silicon, Mn$_\text{i}$–B$_\text{Si}$, charge 0, spin 2, about Cs symmetry, nucleus: Si with 1 B at 2.08 Å and 3 Si at 2.39 Å, 4.32 Å from the atom with the most spin
functional: r²SCAN on HSE06 geometries
remark: the isotropic part lacks core polarization
A$_{iso}$(²⁹Si): -10.3 MHz
silicon-29 dipolar hyperfine coupling constant (A∥ − A$_{iso}$)/2: -0.66 MHz

4H-silicon carbide, B$_\text{Si}$–B$_\text{C}$, 4H polytype, charge -1, spin 1/2, on the hexagonal site of Si and the quasi-cubic site of C, about Cs symmetry, nucleus: Si with 3 C at 1.89 to 1.91 Å and 1 B at 1.94 Å, 1.94 Å from the atom with the most spin
functional: PBEsol on HSE06 geometries
remark: the isotropic part lacks core polarization
A$_{iso}$(²⁹Si): 11.5 MHz
silicon-29 dipolar hyperfine coupling constant (A∥ − A$_{iso}$)/2: -0.53 MHz